formula & symmetry & method & average volume per atom [Å³/atom] \\
\hline
tetragonal BaSrTi$_{2}$O$_{6}$ & P4/mmm, tetragonal & r2SCAN meta-GGA & 12.4 \\
TiGeO4 & Cmmm & PBE+U & 10.5 \\
MgCoO2 & R-3m & rigid-ion Morse (force field) & 9.5 \\
Fe3Co2Mn & P-3m1 & DFT (PBEsol) & 11.0 \\